## TaNb5P6 (Amm2), -1% biaxial strain in the (100) plane
DFT-LDA results
volume per atom: 15.2 Å³ per atom

## stannite Cu2CdSiTe4
PET-MAD-S 1.6 (machine-learned potential) results
volume per atom: 28.0 Å³ per atom

## B2Al2P3Sb (Cm)
GAM results
volume per atom: 17.4 Å³ per atom

## Pd2AuSn (Pmmm)
PET-MAD-S 1.6 (machine-learned potential) results
volume per atom: 17.0 Å³ per atom